Simulation summary

double perovskite Ba2CdWO6 (space group Fm-3m)
functional: DFT-r2SCAN
volume: 14.6 Å³ per atom

orthorhombic Na2AuBi (space group Cmcm)
functional: DFT-r2SCAN
density: 7.02 g/cm³
energy above competing phases: -34 meV/atom
cohesive energy: 2.42 eV/atom